Calculated properties

BaPu2F8 in P-1 was studied in DFT-HSE06, where its calculated energy band gap equals 3.6 eV.
KLiTcCl6 in No. 163 was studied in r2SCAN+rVV10, where its effective mass of electrons equals 14.00 m_e.
TiNbAl in Pnma was studied in DFT-r2SCAN, where its E_f equals -0.3 eV/atom.
Within r2SCAN+U, Y2CrTiO6 in No. 14 is found to have an Y 4d orbital occupancy per atom of 1.2, a centroid of the occupied Y 4d PDOS (E_VBM = 0) of -5.46 eV, a Cr 3d orbital occupancy per atom of 4.1, a centroid of the occupied Cr 3d PDOS (E_VBM = 0) of -3.96 eV, a Ti 3d orbital occupancy per atom of 2.1 and a centroid of the occupied Ti 3d PDOS (E_VBM = 0) of -3.66 eV.
Within r2SCAN+rVV10 shifted to the HSE06 gap, Cs2PrSmS4 in No. 10 is found to have a long-wavelength limit of the optical refractive index n_∞ of 2.18, an ion-clamped dielectric constant of 4.76, a refractive index at a wavelength of 589 nm of 2.29, a Δn(λ → ∞) of 0.077, a Δn(589 nm) of 0.098 and a V-number of 13.
Within DFT-r2SCAN, Ti3Rh5 in No. 55 is found to have an average atomic basin volume of titanium from Bader analysis of 9.0 Å3 and an average atomic basin volume of rhodium from Bader analysis of 17.6 Å3.
Within DFT-r2SCAN, Ta4NbW in No. 123 is found to have a single-crystal elastic constant C11 of 318 GPa, a single-crystal elastic constant C12 of 159 GPa, a single-crystal elastic constant C13 of 164 GPa, a single-crystal elastic constant C33 of 304 GPa, a single-crystal elastic constant C44 of 58.5 GPa and a single-crystal elastic constant C66 of 50.3 GPa.
Within DFT-r2SCAN, Ni12InSn3 in P4/mmm is found to have a Sn 5s orbital occupancy per atom of 1.5, a tin 5s band centre (filled states only, Fermi level at zero) of -8.48 eV, a Sn 5p orbital occupancy per atom of 2.9 and a tin 5p band centre (filled states only, Fermi level at zero) of -4.52 eV.
Rb2Ac2ZrS6 in No. 12 was studied in DFT-HSE06, where its calculated energy band gap equals 3.3 eV.
Within r2SCAN+rVV10, NaSn(HPO4)F in No. 62 is found to have an effective mass of electrons of 1.10 m_e.
Within DFT-r2SCAN, La6FeCu2 in P21/c is found to have an atomic volume of 30 Å^3/atom.
Within DFT-r2SCAN, Ni6GaAs in No. 123 is found to have a Ni 3d partial density of states at the Fermi level per eV per Ni atom of 0.70, a Ga 4s partial density of states at the Fermi level per eV per Ga atom of 0.020, a Ga 4p partial density of states at the Fermi level per eV per Ga atom of 0.046, an As 4s partial density of states at the Fermi level per eV per As atom of 0.003 and an As 4p partial density of states at the Fermi level per eV per As atom of 0.13.
Within DFT-r2SCAN, Mn3PaSe6 in No. 146 is found to have a net magnetization of 1.4 μB/atom.
Within DFT-r2SCAN, SrRhIrSi2 in No. 119 is found to have a ħω_p of 4.22 eV, a v_F,rms of 7.11 ×10⁵ m/s, a resistivity–mean free path product (ρλ) of 20.4 ×10⁻¹⁶ Ω m², a minimum unscreened plasma frequency of 3.70 eV, a largest principal plasma frequency of 5.10 eV and a resistivity scaling figure of merit ρλ for the best axis of 15.7 ×10⁻¹⁶ Ω m².
Within DFT-r2SCAN, Sr2Pt4Ge3Bi in P-4m2 is found to have an interband imaginary permittivity ε″ at 3 eV of 6.6 and an interband imaginary permittivity ε″ at 5 eV of 7.6.
Ca3As2 in No. 167 was studied in r2SCAN+rVV10 shifted to the HSE06 gap, where its refractive index perpendicular to the c axis at 589 nm equals 3.15 and its c-axis refractive index at 589 nm equals 3.44.
Within DFT-r2SCAN, Pt2AgGa2 in P4/mbm is found to have an atomic volume of 16 Å^3/atom.
Mg30ZnNbO32 in P4/mmm was studied in DFT-r2SCAN, where its absolute difference between majority- and minority-spin VBM energies equals 3.76 eV and its energy of the other spin channel's band edge above the conduction band minimum equals 0.11 eV.
RaReO4 in No. 88 was studied in DFT-r2SCAN, where its radium electric field gradient (V_zz) equals -8.57 ×10²¹ V/m², its Ra-site field-gradient asymmetry parameter equals 0.02, its rhenium electric field gradient (V_zz) equals 8.34 ×10²¹ V/m², its Re-site field-gradient asymmetry parameter equals 0.02, its abs(C_Q) for Re equals 391 MHz and its maximum rhenium nuclear quadrupole resonance (NQR) frequency equals 117 MHz.
Hf2PtGa2 in No. 127 was studied in DFT-r2SCAN, where its bare Drude plasma energy equals 2.50 eV, its lowest of the three principal unscreened plasma energies equals 2.15 eV, its ħω of the lowest plasmon equals 16.61 eV, its solar absorptance of an opaque sample equals 50 %, its daylight transmittance of a 10 nm film equals 23 % and its hyperbolic bandwidth equals 0.00 eV.
Within r2SCAN+rVV10, NaHgOsO4 in No. 63 is found to have an effective mass of electrons of 3.90 m_e.
Sc2Co3Ir in No. 166 was studied in DFT-r2SCAN, where its atomic volume equals 15 Å^3/atom.
Within DFT-r2SCAN, Sc8C2O in No. 12 (remark: metallic, and in good metals electrons carry most of the heat) is found to have a ratio of bulk modulus to shear modulus of 1.76, a longitudinal sound velocity of 6.84 km s⁻¹, a speed of sound (transverse waves) of 3.89 km s⁻¹, an average sound velocity of 4.33 km s⁻¹, a Debye temperature θ_D of 490 K and a κ_L,min of 1.2 W m-1 K-1.
C10H11ClCuN4O in P-1 was studied in r2SCAN+rVV10, where its atomic volume equals 10 Å^3/atom.